- orthorhombic In4GaAs5 (Imm2, No. 44): HSE06 theoretical band gap 0.49 eV; vs measured: Ga0.2In0.8As (alloy, F-43m): band gap 0.51 eV (film, 300 K, direct, epitaxial single crystal on (100) GaAs, n = 1e17 to 1e18 cm-3, electroreflectance)